Calculated properties

gaseous As(OH)(OiPr)2⁻ (doublet, in loosely held pieces, anion of: hydroxydiisopropoxyarsine) was studied in ωB97X-D3(BJ), where its Hirshfeld charge on the As atom equals 0.03 e and its Hirshfeld spin population on the As atom equals 0.70.